Calculated properties

polar orthorhombic (Pca21) HfO2 with Al on 3.12% of the cation sites and H on 1.56% of the anion sites, stress-free, one quasi-random Hf31AlO63H cell, single domain, axis 1 the long one and 3 along the polarization as counted from fluorite | r2SCAN+rVV10 (remark: not checked against measurements) | piezoelectric charge constant d33 -2.4 pm/V | piezoelectric charge constant d31 -2.9 pm/V | piezoelectric charge constant d32 -1.8 pm/V | piezoelectric charge constant d15 -2.9 pm/V | piezoelectric charge constant d24 6.4 pm/V | effective piezoelectric coefficient d33,f of a clamped film along c -3.87 pm/V
Ni(111) (clean surface), ordered monolayer of the amine C10H6F17N (R-NH2 → RNH2*, R = 1H,1H,2H,2H-perfluorodecyl), 2.4 × 10¹⁴ molecules/cm², 1 per cell | r2SCAN+rVV10 on rev-vdW-DF2 geometries (remark: not checked against measurements) | energy change per molecule on reaction of the gas with the uncoated surface (negative if energy is released) -2.04 eV | work function Φ of the uncoated substrate 5.01 eV
a single Cl adatom on bare θ-TaN(0001), ending in Ta | transition-state theory on RPBE with rev-vdW-DF2's prefactor (remark: the same calculation in r2SCAN+rVV10 missed its lab check on barriers) | Γ_hop per path in the easiest direction at 25 °C 7.4e+06 s⁻¹ | Γ_hop per path in the easiest direction at 100 °C 1.1e+08 s⁻¹ | Γ_hop per path in the easiest direction at 250 °C 2.2e+09 s⁻¹ | Γ_hop per path in the easiest direction at 400 °C 1.2e+10 s⁻¹
unpassivated (110) face of rutile-structured TiO2, ordered monolayer of the phosphonic acid C6H6F9O3P (R-PO(OH)2 → RPO3H* + H*, R = 1H,1H,2H,2H-perfluorohexyl, H* on a surface anion), 3.49 × 10¹⁴ molecules/cm², 2 per cell | BEEF-vdW on rev-vdW-DF2 geometries (remark: this kind of calculation missed its lab check; sensitive to the slab's thickness; such changes were mostly too negative; protons moved, so the layer isn't quite the equation's product) | ΔWF upon coating (vacuum-level offset, band bending not included) 0.18 eV
Ru(dmpd)2* → Ru(CH3C(CH2)CHC(CH2)CH2)(dmpd)* + H* on Ru(10-15) at 5.9 NH per nm² precoverage, 1.69 nm² cell, dmpd: 2,4-dimethylpentadienyl | RPBE//rev-vdW-DF2 (remark: the layer rearranges into a higher form than its reference, and a lower one may exist; the search may have missed a lower arrangement of the layer; the reactant is unbound in this method, so this means little) | energy barrier for the surface reaction from the adsorbed initial state 0.62 eV
AlGaSb2 (#115), Pt replacing Ga, ordered phase of the alloy | DD-RSH-CAM (remark: a lower state may be missing) | maximum stable charge state 1 e
AlTiN2 (#141), V_Al–B complex | r2SCAN+rVV10 on rescaled r2SCAN geometries (remark: not checked against measurements; the lone vacancy reconstructs, with one Ti atom moved from its own site to a site of Al) | log₁₀ cv for 50% B trapping at 100 °C (cv in vacancies per host atom) -57.1 | log₁₀ cv for 50% B trapping at 400 °C (cv in vacancies per host atom) -31.7 | log₁₀ cv for 50% B trapping at 800 °C (cv in vacancies per host atom) -19.9
clean monoclinic HfO2(-111) surface, C atom (in C12H10Co2O6; bonded to O and Co; one of 4 alike) of reacted dicobalt hexacarbonyl tert-butylacetylene (rearranged), adsorbed at an areal density of 0.76/nm² | r2SCAN ΔSCF on r2SCAN+rVV10 geometries (remark: not checked against measurements; other products may be lower; less sure, as electrons probably drifted into a level that the hole pulls down) | core-level C 1s binding-energy shift (relative to C bonded to O and Co in gaseous CCTBA, a mean over 6 such atoms) 0.08 eV | final-state (screening) part of the C 1s shift (relative to C bonded to O and Co in gaseous CCTBA, a mean over 6 such atoms) -0.91 eV
WOF4 + HCOOH → W(HCOO)(OH)F4 (addition, gas phase) | ωB97X-D3(BJ) (remark: a species has a lower isomer) | reaction entropy ΔSr (298 K, 1 bar) -137.8 J/(mol K) | ZPE contribution to the enthalpy of reaction -3.2 kJ/mol
gaseous BMe2(OMe), name: methoxydimethylborane | binary-encounter-Bethe (BEB) theory on G0W0 levels//ωB97X-D3(BJ) (remark: not checked against measurements) | electron energy E_max at peak ionization cross section 76 eV
ruthenium interstitial in amorphous GeO2, q = +1, EF = Eg/2 above the VBM, average of the lowest-energy sites of all cells | HSE06 on r2SCAN geometries (remark: not checked against measurements; a learned potential made the glass) | dissolution energy with respect to a free Ru atom -3.75 eV
Si (#227), molybdenum replacing silicon at the Shockley partial of 90° character, Burgers vector 1/6⟨112⟩, line along ⟨110⟩, glide plane (111), core structure: glide set, with the single-period reconstruction, one defect per 15.4 Å of line | HSE06 on r2SCAN geometries (remark: the same calculation in r2SCAN missed its lab check) | Eb to the dislocation (Eb > 0 attractive), EF − E_VBM = 0.1 eV 1.05 eV | Eb to the dislocation (Eb > 0 attractive), EF − E_VBM = 0.98 eV 1.49 eV
Fe(CO)3(thf) → Fe(CO)3 + thf in the gas phase, thf: tetrahydrofuran | B2GP-PLYP-D3(BJ)//ωB97X-D3(BJ) (remark: not checked against measurements; spin-contaminated) | BDE(0 K) 0.63 eV
amorphous In-Ga oxide (In:Ga = 3:1), O atom (bonded to 3 In; 3.90 Å from the defect) at interstitial H (charge -1; as a hydroxyl; nearest metals Ga at 2.3 Å, In at 2.7 Å, In at 2.8 Å, In at 2.9 Å and In at 3.1 Å) | r2SCAN (remark: not checked against measurements; a learned potential made the glass; metals trap two of the electrons, and in HSE06 such forms are almost never as stable as charge +1; includes a lasting rearrangement of the glass; without the cell's charged background, about 0.2 eV higher per unit of positive charge; with the core hole its sign may differ) | O 1s binding energy shift without final-state effects, relative to the O average in the defect-free film -0.72 eV | defect-induced initial-state shift in the O 1s binding energy of the same atom -0.18 eV
initially bare Cu(111), after adding 9.1 Cl per nm², one impact of a neutral 35 eV Ar atom, incident along the normal, on a line that passes 0.84 Å from Cl 1.6 Å above the top and 0.17 Å from Cu 0.4 Å below the top, slab at 0 K, at the moment of the greatest force on the projectile | r2SCAN+rVV10 on r2SCAN geometries (remark: not checked against measurements; one trajectory, not a mean) | potential energy relative to the slab at rest and the projectile at infinity 12.83 eV
bare rutile SnO2(110), ordered monolayer of the phosphonic acid C11H26NO3P (R-PO(OH)2 → RPO3H* + H*, R = 11-aminoundecyl, H* on a surface anion), 4.66 molecules per nm², 2 per cell | r2SCAN+rVV10 on rev-vdW-DF2 geometries (remark: this kind of calculation missed its lab check; sensitive to the slab's thickness; such changes were mostly too negative; not every molecule is bonded to the surface; a proton has passed between the heads, so the equation gives their average form) | ΔWF upon coating (vacuum-level offset, band bending not included) -1.75 eV
monoclinic ZrO2 (#14), Si replacing Zr adjacent to Y replacing Zr, charge 0, spin 1/2, about C1 symmetry, nucleus: Y with 7 O at 2.14 to 2.39 Å, part of the defect, 4.01 Å from the atom with the most spin | PBEsol on HSE06 geometries (remark: a lower, rearranged state exists; the isotropic part lacks core polarization) | isotropic part of the ⁸⁹Y hyperfine tensor 0.25 MHz | ⁸⁹Y uniaxial hyperfine constant (A∥ − a_iso)/2 0.02 MHz
formation of Mo(NH2)(HI)I* from Mo(NH3)I2* on the Mo/N-terminated (001) surface of β-Mo2N | optB88-vdW//rev-vdW-DF2 (remark: this method puts whole depositions too far uphill) | energy of reaction with all species adsorbed separately 1.20 eV
oxygen vacancy (V_O) close to the interface between amorphous ZrO2 and amorphous Al2O3, d = 1.9 Å from interface 1 into a-Al2O3, local coordination 3 × Al | HSE06 (remark: one site in one model; one charge is only metastable; the glass itself may hold the carrier; includes a wider rearrangement of the stack; not converged with the cell's size; a lower structure may be missing; this method missed its lab check) | +2/+1 trap level above the valence band edge of amorphous ZrO2 6.02 eV | E_CBM(a-ZrO2) − ε(+2/+1) -0.95 eV | +2/+1 trap level above the valence band edge of amorphous Al2O3 6.00 eV | E_CBM(a-Al2O3) − ε(+2/+1) -0.56 eV
hydroxylated β-Ga2O3(010) surface with 5.8 terminal and 5.8 bridging OH groups per nm², band of the Ga-O stretch of OH bonded to Ga (mixed with the antisymmetric Ga-O stretch of OH bonded to two Ga; the 2nd highest in wavenumber of 3 such; 2 modes per cell), 1.4 nm² per periodic cell | r2SCAN+rVV10 (remark: noisy force constants; less sure, as it couples to atoms that were held) | fraction of the band's vibrational character from the assigned motion 65 %
SiH3Cl* dissociation to SiH3* + Cl* on the (111) face of Si-terminated NiSi2 carrying 7.8 CO per nm², slab cell with a surface area of 1.15 nm² | harmonic transition-state theory on rev-vdW-DF2 (remark: this method missed its lab check on clean surfaces' barriers; the layer has a lower arrangement that the search missed; the surface itself rearranges; counts from the reactant's rearranged layer; the top may be too high, as its layer is in a higher form than the reactant's; the layer is metastable) | common logarithm of the reaction probability per surface collision from the gas phase at 300 °C, layer blocking not included -10.5
wurtzite ZnO (P63mc), Ir on Zn's site, charge 0, spin 3/2, about C3v symmetry, nucleus: O with 4 Zn at 1.96 to 1.98 Å, 4.94 Å from the atom with the most spin, mean of 3 alike | r2SCAN on HSE06 geometries (remark: in a test radical the isotropic part was over 25% off the all-electron value) | a_iso(¹⁷O) -1.37 MHz | axial component of the ¹⁷O hyperfine tensor, (A∥ − A_iso)/2 -0.19 MHz
c-In2O3, Ag replacing In, 6-coordinate In site, mean In–O bond length 2.19 Å, spin-only moments 1 μB (charge +1) and 0 μB (charge 0), charge +1 in a higher-lying local minimum | DD-r2SCAN (remark: such values missed their lab check) | Franck–Condon relaxation energy in charge state +1 after a vertical transition from charge state 0 0.70 eV | mean number of phonons emitted (Huang–Rhys factor) on relaxing in charge state +1 from the charge 0 geometry 18 | 1D effective phonon energy ħΩ, charge +1, +1/0 CCD 33 meV | Franck–Condon relaxation energy in charge state 0 after a vertical transition from charge state +1 0.82 eV | mean number of phonons emitted (Huang–Rhys factor) on relaxing in charge state 0 from the charge +1 geometry 21 | 1D effective phonon energy ħΩ, charge 0, +1/0 CCD 33 meV
bare monoclinic WO3(001), band of the symmetric Mo-O stretch of O bonded to Mo and W (one mode per cell) at the reacting site after the step MoO2Cl2 → MoO2Cl* + Cl*, 1.1 nm² cell | PBEsol (remark: not checked against measurements; the product may have lower forms) | integrated IR absorption intensity per cell, polarised along the surface normal 150 km/mol
MgO, Cu replacing Mg, μ_tot(q = 0) = 1 μB, μ_tot(q = -1) = 0 μB | HISS (remark: from an extrapolated curve; such barriers missed their lab check, and real ones can be far lower) | classical hole trapping barrier from configuration-coordinate potential energy curves, defect charge -1 before capture 1.55 eV
Tm-doped tetragonal (P42/nmc) HfO2 with Tm on 6.25% of cation sites and compensating vacancies on 1.56% of O sites, fully relaxed, single Hf30Tm2O63 SQS | HSE06 (remark: not checked against measurements; the tetragonal cell is distorted, and is tetragonal only on average) | shortest cell edge in the pseudocubic setting 5.078 Å | intermediate-length cell edge in the pseudocubic setting 5.099 Å | max(apc, bpc, cpc) 5.177 Å
hydroxylated α-cristobalite SiO2(101) (single silanols, 4.9 OH/nm²), reaction O-SiH3* + H2Se → O-SiH2(SeH)* + H2 (co-reactant's ligand exchange; following O-H* + SiH3(NiPr2) → O-SiH3* + HNiPr2; the grafted Si is bonded to one O of the surface), A_cell = 1.63 nm² | HSE06-D3(BJ)//r2SCAN+rVV10 with a ωB97M-V cluster correction (remark: not checked against measurements) | reactant adsorption energy (negative if bound) -0.46 eV | reaction energy after byproduct desorption, relative to the separated reactants -0.72 eV | E(adsorbed products before desorption) − E(separated reactants) -0.82 eV | gaseous product desorption energy 0.10 eV
α-AlF3(11-20), reaction Al(TMEDA)* + 3 F* → Al vacancy + AlF3(TMEDA)(g) (TMEDA = tetramethylethylenediamine) at a top Al atom (originally bonded to 5 F), 1.39 nm² cell | r2SCAN+rVV10 (remark: not checked against measurements) | energy change on desorption of the etch product 5.13 eV
reaction Co(iPr-amd)2* → Co(CH3CH(CH3)NC(CH2)NCH(CH3)CH3)(iPr-amd)* + H* on Si-terminated CoSi2(111) precovered with 0.7 iPr-amd per nm², 1.49 nm² cell, iPr-amd: N,N'-diisopropylacetamidinate | harmonic transition-state theory on rev-vdW-DF2 (remark: this method missed its lab check on clean surfaces' barriers; the barrier may be far too high, as the path may not begin at the reactant's lowest pose; may be too fast, as any rise to the separated fragments isn't counted) | log10 of the rate constant of the forward reaction in s⁻¹ at 200 °C 4.2 | log10 of the rate constant of the forward reaction in s⁻¹ at 300 °C 6.5 | log10 of the rate constant of the forward reaction in s⁻¹ at 400 °C 8.2 | common logarithm of the reaction probability per surface collision from the gas phase at 300 °C, layer blocking not included -5.0
MoS2 (P63/mmc), 2H polytype, in tension along [10-10], other stresses relaxed | r2SCAN+rVV10 | gap between the layers (at 12.5% tensile strain) 3.070 Å | gap between the layers (at 15% tensile strain) 3.071 Å | gap between the layers (at 17.5% tensile strain) 3.067 Å | gap between the layers (at 20% tensile strain) 3.058 Å | gap between the layers (at 22.5% tensile strain) 3.046 Å | gap between the layers (at 25% tensile strain) 3.039 Å
MgZnO2 (Pmc21) with 6.25% of the Mg sites occupied by Ce (1.3×10²¹ cm⁻³), ordered alloy, periodically repeated neutral dopants, lattice constants fixed at the undoped r2SCAN values, no SOC | r2SCAN (remark: not checked against measurements; dopant states pin the Fermi level, so the carrier count is an estimate) | mean energy of the lowest majority-spin Ce f level in the conduction band (above the valence band edge) 3.35 eV | bottom of the lowest majority-spin Ce f level in the conduction band (above the valence band edge) 3.33 eV | top of the lowest majority-spin Ce f level in the conduction band (above the valence band edge) 3.36 eV | filling of the lowest majority-spin Ce f level in the conduction band 100 % | share on Ce of the lowest majority-spin Ce f level in the conduction band 92 %
(0001)-oriented AlN with three-quarters of a monolayer of fluorine atoms, referenced to the topmost aluminum layer, surface Al atom (bonded to 3 N, and to S of the adsorbate; 1.8 Å below the adsorbate-free surface's top heavy atom) beside intact adsorbed EtSH, adsorbed at an areal density of 1.00/nm² | HSE06 ΔSCF on r2SCAN+rVV10 geometries (remark: its lab check passed, but had no case like this; the slab has an unscreened polarization field; the slab's own field lowers the top's lines by roughly 0.55 eV against the substrate's; a bond of the surface opens) | EB(Al 2p3/2) − EB(substrate Al 2p3/2) 0.05 eV